{"compound": "Fe4Pt5Zn", "space_group": "P4/mmm", "method": "DFT-r2SCAN", "mean atoms-in-molecules (AIM) basin volume for Fe [Å^3]": 10.0, "mean atoms-in-molecules (AIM) basin volume for Pt [Å^3]": 17.8, "mean atoms-in-molecules (AIM) basin volume for Zn [Å^3]": 10.2}
{"compound": "EuIF", "space_group": "P4/nmm", "method": "r2SCAN+rVV10", "mean atoms-in-molecules (AIM) basin volume for Eu [Å^3]": 19.4, "mean atoms-in-molecules (AIM) basin volume for I [Å^3]": 44.6, "mean atoms-in-molecules (AIM) basin volume for F [Å^3]": 13.3}
{"compound": "Ta-Nb-Ni compound TaNbNi", "space_group": "No. 46", "method": "DFT-r2SCAN", "mean atoms-in-molecules (AIM) basin volume for Ta [Å^3]": 16.8, "mean atoms-in-molecules (AIM) basin volume for Nb [Å^3]": 15.5, "mean atoms-in-molecules (AIM) basin volume for Ni [Å^3]": 14.3}
{"compound": "CaCr4S8 (calcium chromium sulfide)", "space_group": "No. 166", "method": "DFT-r2SCAN", "mean atoms-in-molecules (AIM) basin volume for Ca [Å^3]": 13.9, "mean atoms-in-molecules (AIM) basin volume for Cr [Å^3]": 9.3, "mean atoms-in-molecules (AIM) basin volume for S [Å^3]": 27.0}
{"compound": "SrGa", "space_group": "Cmcm", "method": "DFT-r2SCAN", "mean atoms-in-molecules (AIM) basin volume for Sr [Å^3]": 23.6, "mean atoms-in-molecules (AIM) basin volume for Ga [Å^3]": 38.9}
{"compound": "NiRu3P8 (nickel ruthenium phosphide)", "space_group": "No. 10", "method": "DFT-r2SCAN", "mean atoms-in-molecules (AIM) basin volume for Ni [Å^3]": 10.3, "mean atoms-in-molecules (AIM) basin volume for Ru [Å^3]": 14.1, "mean atoms-in-molecules (AIM) basin volume for P [Å^3]": 15.0}
{"compound": "C12H19NO3", "space_group": "No. 1", "method": "r2SCAN+rVV10", "mean atoms-in-molecules (AIM) basin volume for C [Å^3]": 9.7, "mean atoms-in-molecules (AIM) basin volume for H [Å^3]": 5.9, "mean atoms-in-molecules (AIM) basin volume for O [Å^3]": 16.6, "mean atoms-in-molecules (AIM) basin volume for N [Å^3]": 10.3}
{"compound": "C17H11BCl2F2N2O2", "space_group": "No. 2", "method": "r2SCAN+rVV10", "mean atoms-in-molecules (AIM) basin volume for C [Å^3]": 9.9, "mean atoms-in-molecules (AIM) basin volume for H [Å^3]": 6.1, "mean atoms-in-molecules (AIM) basin volume for B [Å^3]": 1.2, "mean atoms-in-molecules (AIM) basin volume for O [Å^3]": 16.1, "mean atoms-in-molecules (AIM) basin volume for N [Å^3]": 11.6, "mean atoms-in-molecules (AIM) basin volume for Cl [Å^3]": 29.0}